α-cristobalite SiO2(101) terminated by 4.9 non-geminal single silanol groups per nm², reaction O-AlEt2* + O3 → O-AlEt(CH2CH2-OOOH)* (oxidant's insertion; following O-H* + AlEt3 → O-AlEt2* + C2H6; the grafted Al is bonded to one O and one OH of the surface), 1.63 nm² cell
functional: r2SCAN+rVV10
ZPE contribution to the saddle-point energy relative to the separated reactants: -0.11 eV
ZPE correction to the reaction energy, separated reactants → product: 0.14 eV